r2SCAN predicts that Zr2IrIn (space group #123) has a log-log slope of magnetic moment versus volume of 2.88 and an inverse volume compressibility of 128 GPa.

r2SCAN predicts that Mn3Ni5 (space group #65) has a log-log slope of magnetic moment versus volume of 0.66 and an inverse volume compressibility of 167 GPa.

r2SCAN predicts that HfFe2Pd9 (space group #123) has a log-log slope of magnetic moment versus volume of 0.06 and an inverse volume compressibility of 187 GPa.

r2SCAN predicts that Ti6FeIr (space group I4/mmm) has a log-log slope of magnetic moment versus volume of 5.87 and an inverse volume compressibility of 130 GPa.

r2SCAN gives Ti6MnTe2 (space group P-62m) a log-log slope of magnetic moment versus volume of 3.03 and an inverse volume compressibility of 113 GPa.

r2SCAN predicts that BaSr2CaZn (space group P4/mmm) has a log-log slope of magnetic moment versus volume of 0.05 and an inverse volume compressibility of 15.9 GPa.

r2SCAN predicts that ScNi5 (space group #216) has a log-log slope of magnetic moment versus volume of 1.09 and an inverse volume compressibility of 174 GPa.

r2SCAN gives Ti12PtAl3 (space group #123) a log-log slope of magnetic moment versus volume of 14.3 and an inverse volume compressibility of 119 GPa.

r2SCAN gives ScMn6P4 (space group #187) a log-log slope of magnetic moment versus volume of 1.35 and an inverse volume compressibility of 118 GPa.

r2SCAN predicts that MnP3 (space group Pnma) has a log-log slope of magnetic moment versus volume of 2.45 and an inverse volume compressibility of 99.3 GPa.

r2SCAN predicts that GdRh3B2 (space group P6/mmm) has a log-log slope of magnetic moment versus volume of 0.04 and an inverse volume compressibility of 219 GPa.

r2SCAN predicts that GdCo4B4 (space group P42/nmc) has a log-log slope of magnetic moment versus volume of 0.35 and an inverse volume compressibility of 235 GPa.

r2SCAN predicts that CrMnRuGe (space group #216) has a log-log slope of magnetic moment versus volume of 1.10 and an inverse volume compressibility of 163 GPa.

r2SCAN predicts that Ti2CrRh9 (space group #123) has a log-log slope of magnetic moment versus volume of 2.15 and an inverse volume compressibility of 245 GPa.

r2SCAN gives ScHfCoSi2 (space group #12) a log-log slope of magnetic moment versus volume of 4.12 and an inverse volume compressibility of 147 GPa.

r2SCAN predicts that Ti5VN3 (space group #65) has a log-log slope of magnetic moment versus volume of 5.34 and an inverse volume compressibility of 216 GPa.

r2SCAN gives hexagonal Mn5Si3 a log-log slope of magnetic moment versus volume of 0.75 and an inverse volume compressibility of 149 GPa.

r2SCAN gives CoAg3Zn4 (space group P4/mmm) a log-log slope of magnetic moment versus volume of 0.98 and an inverse volume compressibility of 110 GPa.

r2SCAN+U predicts that La2FeInO6 (space group #14) has a log-log slope of magnetic moment versus volume of 0.03 and an inverse volume compressibility of 167 GPa.

r2SCAN gives Ti2CrIr (space group #225) a log-log slope of magnetic moment versus volume of 3.53 and an inverse volume compressibility of 187 GPa.

r2SCAN predicts that 6H-perovskite Ba3CaRu2O9 has a log-log slope of magnetic moment versus volume of 0.51 and an inverse volume compressibility of 104 GPa.

r2SCAN predicts that Ni2Pt7 (space group #162) has a log-log slope of magnetic moment versus volume of 0.92 and an inverse volume compressibility of 246 GPa.

r2SCAN gives Mn3PdAl4 (space group #47) a log-log slope of magnetic moment versus volume of 1.14 and an inverse volume compressibility of 107 GPa.

r2SCAN gives CoPt5 (space group #38) a log-log slope of magnetic moment versus volume of -0.33 and an inverse volume compressibility of 211 GPa.